First-principles data

With r2SCAN+U, we obtain for triclinic NiO5Si2 (#1) a formation energy of -2.6 eV per atom.
With PET-MAD, harmonic, on a structure that the potential relaxed and DFT didn't, we obtain for monoclinic Ge3Ti (#11) a frequency of the softest zone-centre optic mode with a machine-learning interatomic potential (negative when imaginary) of 13 cm^-1, a highest zone-centre mode wavenumber from an ML force field neglecting LO/TO splitting of 308 cm^-1, a MLIP-predicted frequency of the softest cell-doubling mode (negative for an unstable mode) of 6 cm^-1, a most negative phonon frequency (MLIP, 0 if no imaginary modes) of 0 cm^-1, a maximum phonon frequency (machine-learning potential) of 308 cm^-1 and a ⟨ωph⟩ (ML potential) of 188 cm^-1.
With r2SCAN+rVV10, we obtain for monoclinic NiRh2Sb3 (#11) a density ρ of 9.72 g/cm^3, an energy above the convex hull of competing phases of 8 meV per atom, a cohesion energy of 4.60 eV per atom and a density of states at the Fermi level of 0.42 per eV per atom.
With DFT (r2SCAN), we obtain for tetragonal Co8Fe7Sn (#139) a magnetization M of 2.2 μB per atom.
Calculations on triclinic O4Zn5 (#1) with DFT (r2SCAN) yield a magnetization M of 0.0 μB per atom.
Calculations on triclinic B4Cs2Pb5Se12 (#1) with r2SCAN+rVV10 yield a formation energy of -0.5 eV per atom.
With DFT (r2SCAN), we obtain for orthorhombic N6TaTi2V (#17) a formation energy of -1.3 eV per atom.
With HSEsol, we obtain for triclinic F10HN3O16P2Zr4 (#1) a magnetization M of 0.0 μB per atom.
With DFT (r2SCAN), we obtain for orthorhombic Co2Fe2Si2Zr (#58) an average volume per atom of 13 Å³ per atom.
With r2SCAN+U, we obtain for rhombohedral Li12MnO7 (#166) a maximum local magnetic moment of 4.30 μB, a magnetisation μ0M of 0.00 T and an energy change from FM to the most stable non-FM ordering of -13 meV per magnetic atom.
With DFT (r2SCAN), we obtain for cubic CuNiSc2 (#221) an average volume per atom of 16 Å³ per atom.
Calculations on rhombohedral AlMoO7P (#146) with r2SCAN+rVV10 yield an average volume per atom of 15 Å³ per atom.
Calculations on trigonal Mn2V (#164) with DFT (r2SCAN) yield a K0 of 94 GPa.
Calculations on monoclinic Cu2GeNiP4 (#4) with r2SCAN+rVV10 yield an average volume per atom of 16 Å³ per atom.
With DFT (r2SCAN), we obtain for monoclinic Au2O5Pt2Zr (#12) a density ρ of 10.98 g/cm^3, an energy above the convex hull of competing phases of 385 meV per atom and a cohesion energy of 4.84 eV per atom.
With DFT (r2SCAN), we obtain for tetragonal Ba5F24In4Yb (#83) (remark: the magnetic order is undecided) a magnetization M of 0.0 μB per atom.